Simulation summary

Crystal  Case  Theory  Mo–O(ligand) distance [angstrom]  Mo–O bond length for the oxo ligand [angstrom]  r(Mo-OH) [angstrom]  Mo–O(water) bond distance [angstrom]
[MoO2(H3SiO4)(OH)(H2O)2](aq)  distorted octahedral, singlet, ligand bound by 1 O, protonated at O ×3; ligand, in any protonation state: silicate  B3LYP-D4/C-PCM with no outer waters  1.947  1.704  1.921  2.391